aqueous [GeF(OH)2]⁻, trigonal pyramidal, singlet
functional: ωB97M-V/SMD//B3LYP-D4 with no outer waters
bond order between germanium and fluorine from Wiberg analysis: 0.51
lowest Ge–OH WBI: 0.69
Ge–OH Wiberg bond order (highest value): 0.72